First-principles data

Within r2SCAN, Fe7Al3H2 in Cmmm, No. 65 is found to have an atomic volume of 10.6 Å³ per atom.
BaLa2Cr2TiO9 in Cmmm was studied in r2SCAN+U, where its atomic volume equals 12.0 Å³ per atom.
Within r2SCAN+rVV10, plutonium ditelluride (PuTe2) in P4/nmm, No. 129 is found to have a Pu 6d PDOS at EF (states/eV/Pu atom) of 0.099, a Pu 5f PDOS at EF (states/eV/Pu atom) of 2.36, a Te 5s PDOS at EF (states/eV/Te atom) of 0.016 and a Te 5p PDOS at EF (states/eV/Te atom) of 0.18.
Within r2SCAN, CaPtAu2 in P4/mmm, No. 123 is found to have an interband contribution to ε2 at 0.5 eV of 45, an interband contribution to ε2 at 0.75 eV of 49, an interband contribution to ε2 at 1 eV of 46, an interband contribution to ε2 at 1.25 eV of 38, an interband contribution to ε2 at 1.5 eV of 31 and an interband contribution to ε2 at 2 eV of 16.